compound; space group; system; theory; remark; result
WO₂; P6₃/mmc; -; r2SCAN+rVV10; -; "shear modulus 69 GPa; Young's modulus of elasticity 173 GPa"
LaPt2O4; P42/mmc; -; DFT (r2SCAN); -; bulk modulus B_0 105 GPa
SnLa₄PbS₈; I4̄; -; DFT (r2SCAN); -; atomic volume 24 Å3/atom
VO; Pmmn; temperature: 300; Boltzmann equation in r2SCAN; without scattering by spins; "mean phonon thermal conductivity at 300 K calculated with the r2SCAN functional 48.1 W/(m·K); κ_lat along the lowest-conductivity axis (T = 300 K, BTE, r²SCAN) 37.48 W/(m·K); κ_ph anisotropy ratio (max/min, 300 K, r2SCAN-BTE) 1.54"
MgMnF4; Cmmm; temperature: 300; Boltzmann equation in r2SCAN+U; -; "mean phonon Γ/ω at 300 K (r2SCAN+U BTE) 2.28 %; coherence fraction κ_C/κ_L at 300 K (r2SCAN+U, BTE) 3.78 %"
NaBiTeSe; F-43m; -; AMSET without the carriers' screening of phonons (r2SCAN's bands fitted to HSE06's, with spin-orbit coupling); -; "ratio of POP to total scattering rate for holes in the pristine crystal at T = 900 K 98 %; best-to-worst-axis S²σ ratio at 900 K from AMSET, at the hole concentration that maximises the best-axis S²σ 1.0; p-type PF_max (AMSET, best axis, 900 K) 7.8 μW/(cm K²); AMSET electrical conductivity at 900 K for a hole concentration of 10¹⁹ cm⁻³ 2 S/cm; AMSET-calculated mobility at 900 K for a hole concentration of 10¹⁹ cm⁻³ 1 cm2/V·s"
BeZnTe₂; I4̄2d; temperature: 300, mass of: Zn, mass: 24.3; Boltzmann equation in r2SCAN+rVV10, with Zn's mass set to 24.3; -; "orientation-averaged phonon thermal conductivity at 300 K from the Boltzmann transport equation using r²SCAN and a modified mass for one element 32.01 W/(m·K); lattice thermal conductivity along the most conductive direction at 300 K (BTE, r2SCAN, atomic mass of one element changed) 33.37 W/(m·K); smallest principal component of the lattice thermal conductivity tensor at 300 K from the Boltzmann transport equation with r²SCAN and a modified mass for one element 29.29 W/(m·K); κ_lat anisotropy ratio (max/min) at 300 K from the r2SCAN phonon BTE with mass substitution on a single element 1.14; direction-averaged κ_L at 300 K without isotope scattering (r2SCAN phonon BTE, modified atomic mass for one element) 40.74 W/(m·K); average phonon linewidth-to-frequency ratio at 300 K from the r2SCAN Boltzmann transport equation with the mass of one element modified 0.35 %"
ScBiCl₆; P3̄1c; -; DFT (r2SCAN); -; atomic volume 31 Å3/atom